Simulation summary

Mg2Hg4Se5S (Cm)
functional: PET-OMat-S (machine-learned potential)
volume: 28.7 Å³/atom

Ti3Ge (Pm-3m)
functional: LDA
density of states within about 0.2 eV of the Fermi level: 1.318 states/eV per atom

TaCo2P2 (P-3m1)
functional: PBEsol
elastic constant C33: 355.0 GPa
elastic constant C44: 121.2 GPa
Drude plasma energy (mean over directions): 4.257 eV
Drude plasma energy (in the basal plane): 3.986 eV
Drude plasma energy (along c): 4.754 eV
resistivity times mean free path, ρλ (mean over directions): 12.22 10⁻¹⁶ Ω m²

PtS (P42/m), -4.5% uniaxial strain along [110]
functional: GFN1-xTB (tight binding)
remark: doubtful: the gap is so narrow that the bands may be crossed or inverted
theoretical band gap: 0.03 eV
experiment: unstrained PtS (P42/mmc): optical gap 0.8 eV (298 K)

Ti2GaB6 (R-3m)
functional: SCAN
density of states within about 0.2 eV of the Fermi level: 0.186 states/eV per atom

ordered Sr0.25Ca0.75S (P4/mmm)
functional: PET-OMAD-S (machine-learned potential)
remark: without LO-TO splitting
top optical phonon: 284 cm-1

HfMoN2 (Pmma)
functional: PBEsol
phonon-limited resistivity at 300 K: 24.3 μΩ cm

Rb2LiBiCl6 (Fm-3m)
functional: HSE06
density: 3.401 g/cm³
mean distance to the nearest neighbour: 2.819 Å
lattice constant a: 10.54 Å
mean distance from the Bi site to its 6 nearest neighbours: 2.693 Å

NaTlFe2O4 (C2)
functional: r2SCAN
remark: doubtful: it relaxed to a cell whose proportions differ from the given one's by over 8%
net moment: 0.00 μB/atom

Mn2CoB2 (Cmmm)
functional: PBEsol
theoretical band gap: 0.00 eV

ScTiCu4In2 (P4/mmm)
functional: HSE06
volume: 15.7 Å³/atom

ordered AuAlSe1.5S0.5 (Pm)
functional: rVV10
energy of formation: -0.60 eV/atom

NbWMo2 (P4/mmm)
functional: PBEsol
density of states within about 0.2 eV of the Fermi level: 0.478 states/eV per atom
mean Fermi velocity: 7.311 10⁵ m/s
shear modulus (Hill average): 119.4 GPa
Young's modulus (Hill average): 311.8 GPa
elastic constant C11: 417.9 GPa
elastic constant C12: 223.4 GPa

AgSn2Te3 (Immm), +3% uniaxial strain along [010]
functional: PET-MAD-S 1.6 (machine-learned potential)
lowest optical phonon at the zone centre (negative if imaginary): -46.53 cm⁻¹

Cu2CdSiS2Te2 (C2), +2% uniaxial strain along [001], other dimensions held
functional: HSE06
lowest optical phonon at the zone centre (negative if imaginary): 53.88 cm⁻¹

Cu3Au3Ga2 (Fmmm)
functional: WC
theoretical band gap: 0.00 eV

PdIn (Pm-3m)
functional: PBEsol
density of states within about 0.2 eV of the Fermi level: 0.345 states/eV per atom
mean Fermi velocity: 10.05 10⁵ m/s

Sn2GeSiO8 (Imm2)
functional: PET-MAD-S 1.6 (machine-learned potential)
bulk modulus: 220 GPa

Sr2CuS3 (Immm)
functional: HSE06
energy of formation: -1.55 eV/atom

Hf3NbN3 (R3m)
functional: SevenNet-0 (machine-learned potential)
volume: 13.2 Å³/atom

SrPd4Ag (F-43m)
functional: PET-MAD-S 1.6 (machine-learned potential)
bulk modulus: 104 GPa

ordered AuIn0.5Ga0.5O2 (P-6m2)
functional: PBEsol
bulk modulus: 150 GPa

Zr3Bi2 (R-3m)
functional: PBEsol
density of states within about 0.2 eV of the Fermi level: 0.703 states/eV per atom
shear modulus (Hill average): 15.56 GPa
Young's modulus (Hill average): 43.83 GPa
elastic constant C11: 116.5 GPa
elastic constant C12: 70.92 GPa
elastic constant C13: 54.90 GPa

CdI2-type SnSe2, +2.25% uniaxial strain along [1-100]
functional: QSGW
theoretical smallest direct gap: 1.883 eV
experiment: unstrained SnSe2 (CdI2 type, P-3m1): smallest direct gap 1.97 eV (single crystal, 77 K, allowed direct transitions, optical absorption edge)